Calculated properties

SiGe3H, free-standing 2D crystal, with F for the outermost H by vdW-DF -> conduction band minimum below the vacuum level 6.77 eV